formula; system; method; remark; intrinsic-atomic-orbital (IAO) charge of Si (ground state) [e]
HfO2/SiO2/Si(001), supercell model 2; "Si atom (bonded to 1 F at 1.59 Å, 1 O at 1.63 Å and 2 Si at 2.32 to 2.33 Å; bonded to the added F; 0.6 Å into the Si from the Si/SiO2 interface at the channel's lower face) at a Si dangling bond (backed by two Si and one O) with added F (charge 0; at the Si/SiO2 interface at the channel's lower face) in a stack"; HSE; one small model of the interface; 1.16
Si(001) with an overlayer of Si4O5N2; "Si atom (bonded to 3 O at 1.59 to 1.84 Å and 1 N at 1.67 Å; 2.8 Å from the defect's centre; 2.2 Å into the amorphous Si4O5N2 from the interface) at an O vacancy (charge +1; spin moment 1 μB; 4.7 Å into the amorphous Si4O5N2 from the interface) in a stack"; HSE; "one small model of the interface; atoms move off their sites; a bond of the stack has broken"; 1.71
Si(111) with an overlayer of SiO2; "Si atom (bonded to 4 Si at 2.36 to 2.42 Å; 2.4 Å from the defect's centre; 1.5 Å into the Si from the interface) at a Si vacancy (charge 0; 0.9 Å into the Si from the interface) in a stack"; HSE; one small model of the interface; -0.20
nitrided SiO2/4H-SiC (polar faces); "Si atom (bonded to 4 C at 1.86 to 1.95 Å; 2.5 Å from the defect's centre; 0.7 Å into the 4H-SiC from the interface at the Si face (0001) of 4H-SiC) at interstitial H (charge 0; spin moment 1 μB; 1.1 Å into the amorphous SiO2 from the interface at the Si face (0001) of 4H-SiC) in a stack"; HSE; one small model of the interface; 1.02
bilayer model 2 of a-SiO2 on top of a-InGaZnO4; "Si atom (bonded to 4 O at 1.59 to 1.68 Å; 2.8 Å from the defect's centre; 3.6 Å into the amorphous SiO2 from the interface) at an O vacancy (charge +2; 2.9 Å into the amorphous SiO2 from the interface) in a stack"; HSE; "one small model of the interface; includes a wider rearrangement of the stack; atoms move off their sites"; 1.84
Si(111) with an overlayer of Si3N4; "Si atom (bonded to 3 N at 1.73 to 1.81 Å and 1 Si at 2.63 Å; 2.2 Å from the defect's centre; 1.1 Å into the amorphous Si3N4 from the interface) at an N vacancy (charge 0; spin moment 1 μB; 1.2 Å into the amorphous Si3N4 from the interface) in a stack"; HSE; one small model of the interface; 1.07
amorphous Al2O3 on amorphous SiO2; "Si atom (bonded to 3 O at 1.58 to 1.62 Å and 1 F at 1.70 Å; bonded to the added F; 0.2 Å into the amorphous Al2O3 from the interface) at an O vacancy with added 2 F (charge 0; 0.2 Å into the amorphous Al2O3 from the interface) in a stack"; HSE; one small model of the interface; 1.83
SiO2/Si3N4; "Si atom (bonded to 3 N at 1.76 to 1.78 Å; 1.8 Å from the defect's centre; 6.5 Å into the amorphous Si3N4 from the interface) at an N vacancy (charge -3; 6.2 Å into the amorphous Si3N4 from the interface) in a stack"; HSE; "one small model of the interface; not converged with the cell's size"; 0.86